{"compound": "SrPtAs", "space_group": "P6_3/mmc", "system": "lead at the arsenic position (PbAs), substitution level 1/8", "method": "PBE", "remark": "doubtful", "near-Fermi-level density of states (DOS, window half-width ≈ 0.4 eV) [states/eV per atom]": 0.586}